Simulation summary

methylated amorphous SiO2 (a model of SiOCH), with 2.8 Si-CH3 and 1.4 OH per nm², reaction imidazole → N2C3H3* + H* (by N-H scission, opening one of the surface's Si-O bonds), 1.45 nm² cell / r2SCAN+rVV10 (remark: one patch of a glass that a learned potential made; the slab may have a lower form) / length of the new H-O bond in the product: 0.97 Å / length of the new N-Si bond in the product: 1.78 Å
W(110) surface covered by half a monolayer of oxygen on triply coordinated sites in a (2×1) pattern, reaction BuSH → SBu* + H* (by S-H scission, with the H going to the surface's O; BuSH = butanethiol), supercell area of 1.13 nm² / r2SCAN+rVV10 / length of the new H-O bond in the product: 0.97 Å
amorphous Ta<sub>2</sub>O<sub>5</sub> surface bearing 4.7 OH groups per nm², reaction C4H12NSi* + H2O → C4H13NOSi + H* at a full inhibitor layer of bis(dimethylamino)dimethylsilane (bound by SiMe2(NMe2)2 + H* → SiC4H12N* + C2H7N; 3.1 per nm²), supercell area of 1.27 nm² / r2SCAN+rVV10 (remark: one patch of a glass that a learned potential made; the slab has a lower form) / length of the new H-O bond in the product: 0.96 Å
amorphous Al<sub>2</sub>O<sub>3</sub> surface bearing 7.2 OH groups per nm², reaction PhPO3H2 → PC6H6O3* + H* (PhPO3H2 = phenylphosphonic acid), supercell area of 1.11 nm² / r2SCAN+rVV10 (remark: one patch of a glass that a learned potential made; the slab has a lower form) / length of the new H-O bond in the product: 1.03 Å